Crystal, Symmetry, Theory, Result
Tl₃MnIn₃Cl₈, No. 166, r2SCAN+U+rVV10, basal-plane hole effective mass 0.72 m₀; hole effective mass along the c axis 0.61 m₀
BaSr₂Pt, No. 9, r²SCAN, Sr–Pt nearest-neighbor distance 3.03 Å; Ba–Pt nearest-neighbor distance 3.11 Å
HfPdGe, No. 189, r²SCAN, hafnium 5d density of states at the Fermi energy per eV per hafnium atom 0.42; palladium 4d density of states at the Fermi energy per eV per palladium atom 0.13; germanium 4s density of states at the Fermi energy per eV per germanium atom 0.003; germanium 4p density of states at the Fermi energy per eV per germanium atom 0.15
Sc₂ZnIn₂, No. 38, r²SCAN, imaginary part of the interband dielectric function at 3 eV 13; imaginary part of the interband dielectric function at 5 eV 9.3
Ag₂CuF₄, No. 65, r²SCAN, Cu–F nearest-neighbor distance 1.88 Å; Ag–F nearest-neighbor distance 2.36 Å
Li₂Ti₂Pt₂GaAl, No. 115, r²SCAN, Ga 4p electron count per atom (filled states) 2.9; occupied Ga 4p band centre relative to the VBM -2.55 eV; Al 3p electron count per atom (filled states) 2.8; occupied Al 3p band centre relative to the VBM -2.52 eV
TaRh₃Al₂, No. 123, r²SCAN, shear modulus 124 GPa; tensile modulus 316 GPa; Poisson ratio 0.27; theoretical density 10.8 g/cm^3; bulk modulus (K) 232 GPa; universal elastic anisotropy (A_U) 0.09
WO(PO₄), No. 19, r2SCAN+U shifted to the HSE06 gap, index of refraction along a at a wavelength of 589 nm 2.94; refractive index along the b axis at 589 nm 2.75; index of refraction for c-polarized light (589 nm) 2.13
Ba₂Rh₂In, No. 71, r²SCAN, bare Drude plasma energy 3.52 eV; lowest principal unscreened plasma frequency 2.38 eV; lowest bulk plasmon energy 9.63 eV; opaque-surface solar absorptance α_sol 47 %; T_lum (film thickness 10 nm) 29 %; hyperbolic bandwidth 0.00 eV
Cs₂Pt(CN)₄Cl₂, No. 15, r²SCAN, C–N nearest-neighbor distance 1.16 Å; Pt–C nearest-neighbor distance 2.00 Å; Pt–Cl nearest-neighbor distance 2.36 Å; Cs–N nearest-neighbor distance 3.14 Å
KZrCl₁₄, No. 1, r2SCAN+rVV10, in-plane hole effective mass 6.6 m₀; density of states effective mass of holes 5.8 m₀; effective density of states in the valence band at room temperature 3.5e+20 cm⁻³; splitting between the top valence band and the next same-spin band 0.11 eV; E_VBM − E_VBM(opposite spin) 0.02 eV
TaCrPt₆, No. 123, r²SCAN, L* value 80; CIELAB red-green coordinate a* 3; CIELAB b* -2; C*_ab 3
Zr₃AgGa₃, No. 12, r²SCAN, electric field gradient V_zz at Ag 5.41 ×10²¹ V/m²; Ag-site field-gradient asymmetry parameter 0.96
ScMn4Si2, P42/mnm, r²SCAN, ρλ along the worst axis 41.0 ×10⁻¹⁶ Ω m²
La₄PSe₃, No. 65, r2SCAN+rVV10, imaginary part of the interband dielectric function at 0.5 eV 47; imaginary part of the interband dielectric function at 0.75 eV 10; imaginary part of the interband dielectric function at 1 eV 3.7; imaginary part of the interband dielectric function at 1.25 eV 2.0; imaginary part of the interband dielectric function at 1.5 eV 1.4; imaginary part of the interband dielectric function at 2 eV 1.4
Zr₁₀AuBi₆, No. 162, r²SCAN, zirconium 4d density of states at the Fermi energy per eV per zirconium atom 0.97; gold 5d density of states at the Fermi energy per eV per gold atom 0.075; bismuth 6s density of states at the Fermi energy per eV per bismuth atom 0.012; bismuth 6p density of states at the Fermi energy per eV per bismuth atom 0.088
Sc₂CuSb₄, No. 115, r²SCAN, volume 23.1 A^3/atom
Ti₄Zn₂CN, No. 164, r²SCAN, interband ε_2 averaged over 800–2500 nm 28
Ge3Te2Se, P3m1, r2SCAN+rVV10, electric field gradient V_zz at Se -8.71 ×10²¹ V/m²; Se-site field-gradient asymmetry parameter 0.00
Y2CuSn2, C2/m, r²SCAN, D(E_F) with spin-orbit interaction 0.42 per eV per atom
Y₄Nb₂Sn₃C₃, No. 15, r²SCAN, Y 4d electron count per atom (filled states) 2.0; Nb 4d electron count per atom (filled states) 4.0; occupied Nb 4d band center relative to the Fermi level -2.77 eV; Sn 5s electron count per atom (filled states) 1.4; occupied Sn 5s band center relative to the Fermi level -7.45 eV; Sn 5p electron count per atom (filled states) 2.8
Ag₄TiS₅, No. 79, r²SCAN, average atomic basin volume of silver from Bader analysis 18.5 Å3; average atomic basin volume of titanium from Bader analysis 9.6 Å3; average atomic basin volume of sulfur from Bader analysis 23.0 Å3
La₂Pd₆Zn, No. 164, r²SCAN, Drude plasma energy ħΩ_p 3.78 eV; rms Fermi velocity ⟨v_F²⟩^(1/2) 6.29 ×10⁵ m/s; bulk resistivity × electron mean free path 22.4 ×10⁻¹⁶ Ω m²; minimum plasma energy ħω_p 3.13 eV; Drude plasma energy (maximum over directions) 4.83 eV; product of bulk resistivity and mean free path (ρ_0λ) along the optimal axis 13.6 ×10⁻¹⁶ Ω m²
Ca₂Cu₃AgP₄, No. 115, r²SCAN, electric field gradient V_zz at Ca 0.94 ×10²¹ V/m²; Ca-site field-gradient asymmetry parameter 0.06; abs(C_Q) for Ca 0.925 MHz; highest nuclear quadrupole resonance frequency of calcium 0.198 MHz; electric field gradient V_zz at Ag -0.55 ×10²¹ V/m²; Ag-site field-gradient asymmetry parameter 0.00